DFT results

We ran r2SCAN on V3Si2Ge4 (C2, monoclinic) and found that its mean nearest-neighbour (NN) distance of germanium for a coordination number of 10 is 2.650 angstrom and its mean nearest-neighbour (NN) distance of silicon for a coordination number of 10 is 2.641 angstrom.
When W4Si7Ge (Imm2) is calculated with r2SCAN, the mean nearest-neighbour (NN) distance of germanium for a coordination number of 10 is 2.647 angstrom.